First-principles data

## Si36O75H6 model of amorphous SiO2 with a 1:6 OH-to-Si ratio, reaction Si-O + H2 → Si-H + H-O of one molecule with one Si-O bond, one 1.62 Å bond taken as typical, in a 131° Si–O–Si linkage with 4 O on the attacked Si and 2 Si on the leaving-group O, on reaching the transition state
r²SCAN+rVV10 results
remark: the glass is a bond-switching model
imaginary frequency ν‡ with the rest of the glass network frozen: 996 cm⁻¹
r(Si_attacked–O_leaving): 1.82 Å
interatomic distance from the attacked Si center to the attacking H of the reacting molecule: 1.63 Å
distance of the transferred hydrogen from the incoming molecule's attacking hydrogen: 1.18 Å
leaving O–transferred H separation: 1.11 Å

## the aqueous equilibrium [Fe(C3H4N2)(H2O)5]³⁺ + C3H4N2 ⇌ [Fe(C3H4N2)2(H2O)4]³⁺ + H2O, ligand, in any protonation state: pyrazole
ωB97M-V/C-PCM//B3LYP-D4 with no outer waters results
remark: the same calculation in ωB97M-V/SMD missed its lab check
log stability constant (log₁₀ K) at 25 °C: 5.0

## alpha-NbPt3, geometry optimized at the r²SCAN level, axis convention a < c < b
r²SCAN + SOC + Boltzmann transport with a constant mean free path results
remark: the same calculation in r2SCAN missed its lab check; so anisotropic that a polycrystal's value can lie far from the mean
ordinary low-field Hall coefficient R_H for B ∥ a at 295 K (negative for electrons): 1.71 ×10⁻¹⁰ m³/C
ordinary low-field Hall coefficient R_H for B ∥ b at 295 K (negative for electrons): 5.73 ×10⁻¹⁰ m³/C
low-field ordinary R_H (295 K, H ∥ c): 2.19 ×10⁻¹⁰ m³/C
ordinary Hall coefficient R_0 in the weak-field limit at 295 K, averaged over directions (negative for electron-like carriers): 3.21 ×10⁻¹⁰ m³/C

## wurtzite beryllium oxide (P63mc), P_O
DFT-HSE06 results
nearest-neighbour P–Be distance, charge state 0: 1.94 Å
magnitude of the P displacement from its lattice site for defect charge 0: 0.07 Å
nearest-neighbour P–Be distance, charge state -1: 1.91 Å
magnitude of the P displacement from its lattice site for defect charge -1: 0.01 Å

## gas-phase reaction InHEt2 → InEt2 + H
a collision-limit estimate on CCSD(T)//PBE0-D3(BJ) results
remark: not checked against measurements
log10(k∞,max/s⁻¹) at 200 °C: -15.9
log10(k∞,max/s⁻¹) at 300 °C: -10.2
log10(k∞,max/s⁻¹) at 400 °C: -6.2

## monoclinic (P21/c) Hf0.5Zr0.5O2 with Y on 12.5% of the cation sites and compensating vacancies on 3.12% of the O sites, stress-free, one quasi-random Hf14Zr14Y4O62 cell
r²SCAN+rVV10 results
average AIM (Bader) charge of Y: 2.24 e
average AIM (Bader) charge of Hf: 2.71 e
average AIM (Bader) charge of Zr: 2.68 e
average AIM (Bader) charge of O: -1.36 e

## RuSi (Pm-3m), free-standing 1.02 nm thick (100) film, 7 atomic layers, both faces Si-terminated
RPBE on rescaled r²SCAN geometries results
remark: functionals differ widely on its moments
density of states at the Fermi level: 0.656 states/(eV atom)

## gas-phase reaction Ru(C2H5)Cp(CO)2 + SiH(NH2)3 → RuHCp(CO)2 + Si(NH2)3(CH2CH3), second reactant: a molecular model of a hydride on nitride; surface modeled: silicon nitride
transition-state theory with Eckart tunneling on ωB97M-V//ωB97X-D3(BJ) results
remark: not checked against measurements; part of the path wasn't followed, so the barrier may be higher
log10 of the high-pressure-limit rate constant (cm³ molecule⁻¹ s⁻¹) at 100 °C: -40.6
log10 of the high-pressure-limit rate constant (cm³ molecule⁻¹ s⁻¹) at 200 °C: -35.4
log10 of the high-pressure-limit rate constant (cm³ molecule⁻¹ s⁻¹) at 300 °C: -32.0
log10 of the high-pressure-limit rate constant (cm³ molecule⁻¹ s⁻¹) at 400 °C: -29.5